Simulation summary

1. Ca2Rh2In (C2/c): r2SCAN density 5.99 g/cm³, cohesive energy 4.05 eV/atom, states at Fermi level 0.43 per eV per atom
2. tetragonal Ag2 F7 Fe3 O2 (P4/mmm, tetragonal): r²SCAN+U calculated least direct gap 2.38 eV
3. tetragonal Bi1 Cs1 Ir2 Sb1 (I4mm, tetragonal): r2SCAN calculated band gap 0.00 eV
4. monoclinic Ge1 O5 Sr1 Ti1 (C2/c, monoclinic): PBE net magnetic moment 0.00 μB/atom
5. orthorhombic Ga2 Na1 (Imma, orthorhombic): r2SCAN formation energy -0.20 eV/atom
6. trigonal Br2 Cl2 Co1 (P-3m1, trigonal): r²SCAN+rVV10 (remark: the magnetic order is undecided) net magnetic moment 0.59 μB/atom
7. hexagonal Co1 Ge1 Ni1 (P6<sub>3</sub>/mmc, hexagonal): r2SCAN largest atomic moment 1.56 μB, magnetisation 0.00 T, size of the spin polarisation at Fermi level 0.0 %, lead of parallel spins over the best other order -69 meV per magnetic atom
8. rhombohedral Ga2 Li2 Ni1 (R-3m, rhombohedral): r2SCAN density 5.43 g/cm³, energy above competing phases -18 meV/atom, cohesive energy 3.07 eV/atom, states at Fermi level 0.28 per eV per atom
9. tetragonal Be11 C4 N2 (P-4m2, tetragonal): r2SCAN calculated band gap 1.93 eV
10. orthorhombic Ac1 Bi2 Ni1 O9 Re1 (Pna2<sub>1</sub>, orthorhombic): r²SCAN+U formation energy -2.00 eV/atom
11. trigonal lead(IV) oxide (P-3m1, trigonal): r²SCAN+rVV10 shear modulus 30 GPa, Young's modulus 78 GPa
12. orthorhombic Be2 Cl6 Zn1 (Fdd2, orthorhombic): PBE volume 27.2 Å³/atom
13. monoclinic Ba2 Fe1 O4 (P2<sub>1</sub>/c, monoclinic), double counting: following, kelvin: 600: PBEsol+DMFT at 600 K magnetic ions' share of the states at the poorer edge of that gap 41 %
14. tetragonal Cs4 P4 Si1 V1 (P4<sub>2</sub>/m, tetragonal): r2SCAN volume 34.9 Å³/atom
15. PbBrCl (P-62m): G0W0@r²SCAN (with r²SCAN's spin-orbit coupling added) calculated least direct gap by G0W0 with spin-orbit coupling 3.63 eV, calculated excess of the least direct gap over the band gap by G0W0 with spin-orbit coupling 0.00 eV
16. rhombohedral lutetium oxybromide (R-3m, rhombohedral): HSE06 calculated least direct gap 5.17 eV